orthorhombic NbI4 in Cmc21, orthorhombic was studied in rev-vdW-DF2, where its shortest I-Nb distance equals 2.717 Å and its shortest Nb-Nb distance equals 3.291 Å.
rhombohedral Nb3I8 in R-3m, rhombohedral was studied in rev-vdW-DF2 (remark: open d shells are described poorly without a U), where its shortest I-Nb distance equals 2.754 Å and its shortest Nb-Nb distance equals 2.987 Å.